At the PBE level, tin substituting for indium (site 1 of 2) in Ga3In2N5 (No. 160) (25% Sn) (remark: doubtful) shows a net magnetic moment of the simulation cell (spin only) of 0.102 μB and a highest spin magnetic moment among all atomic sites of 0.102 μB. At the r²SCAN level, nitrogen substituting for oxygen (site 3 of 6) in NbTa3O10 (No. 38) (1 in 20) shows a net magnetic moment of the simulation cell (spin only) of 1 μB and a highest spin magnetic moment among all atomic sites of 0.581 μB.